| Compound | Symmetry | System | Functional | Density of states within about 0.2 eV of the Fermi level [states/eV per atom] |
|---|---|---|---|---|
| TiWRu$_{2}$ | P4/mmm, tetragonal | (110) surface plane, 12.5 Å thick | GGA-PBE | 0.856 |